Simulation summary

Q: What does HSE06 give for the (100) surface plane of Ni₂Pu₂Sn (P4/mbm, no. 127) (t_film = 10.5 Å) (remark: not the ground state)?
A: The vacuum work function is 2.86 eV.

Task: estimate the BEEF-vdW result for the (110) surface plane of GaO₃V (Cmcm, no. 63) (t_film = 9.0 Å) (remark: not the ground state).
Answer: electron affinity 4.94 eV

Q: What does HSE06 give for a substitutional antimony impurity at the tellurium site in AsNpTe (P4/nmm, no. 129) (12.5% Sb substitution)?
A: The total spin moment m_s of the cell is 27.61 Bohr magnetons and the highest spin magnetic moment among all atomic sites is 3.836 Bohr magnetons.

Task: estimate the PBEsol result for a neutral platinum antisite on the niobium site (site 2 of 2) in a sheet of Nb₂PtS₈Sn (36 atoms per supercell, pure elements as reference).
Answer: formation enthalpy 2.23 eV

Q: What does r2SCAN+D3(BJ) give for ordered HfS₁.₂₅Se₀.₇₅ (P3m1, no. 156)?
A: The a-axis lattice constant is 3.675 Å and the c is 24.02 Å.

Q: What does HSE06 give for the (010) surface of Sc2In2GaN5 (Immm) (6.8 Å film)?
A: The calculated lowest direct band-gap energy E_dir is 1.735 eV.

Q: What does r2SCAN+D3(BJ)-ATM give for a nanosheet of AsS₂ (C2, no. 5) (N = 3 layers)?
A: The m_e* is 1.32 m_e.

Q: What does r2SCAN give for the (101̄0) surface plane of ordered Sn₀.₂₅Ge₀.₇₅ (R3̄, no. 148) (t_film = 9.0 Å)?
A: The surface energy γ is 0.61 J m⁻².

Task: estimate the r2SCAN result for O₆Pb₂TiZr (Cm, no. 8).
Answer: a-axis lattice constant 5.967 Å, lattice parameter b 5.804 Å and c 7.977 Å

Task: estimate the rVV10 result for a nanosheet of tetragonal antiperovskite ClHLi₂O (N = 2 layers).
Answer: cleavage energy 1.14 J m⁻²

Q: What does PBEsol give for a thin film exposing the (101̄0) face of Au₃Rh₂Y₃ (thickness ≈ 12 Å, indices referred to the ordered cell, Ru substituted for the outermost Rh)?
A: The vacuum work function is 3.57 eV.

Task: estimate the PBEsol result for the (112̄0) surface plane of Cd₃Mg₂S₄Te (R3m, no. 160) (t_film = 8.3 Å).
Answer: IP 5.78 eV

Task: estimate the HSE06 result for N₂O₆Pd (P2₁/c, no. 14).
Answer: calculated band gap 3.54 eV

Q: What does optPBE-vdW give for a neutral bismuth vacancy (5-fold site) in Bi₃GaHf₂ (P4̄m2, no. 115) (24 atoms per supercell, pure elements as reference) (remark: doubtful: it includes the strain energy of another functional's geometry)?
A: The formation enthalpy is 2.39 eV.

Q: What does HSEsol give for Mg2InGa (P4/mmm) (remark: doubtful: differences from other cells or methods may come from unequal k-meshes, smearings or other settings)?
A: The density of states N(E) averaged over approximately E_F ± 0.4 eV is 0.298 states/eV per atom.

Q: What does PBEsol give for the (100) surface plane of Cu₂S₃Si (Cmc2₁, no. 36) (t_film = 16.2 Å)?
A: The electron affinity is 3.69 eV.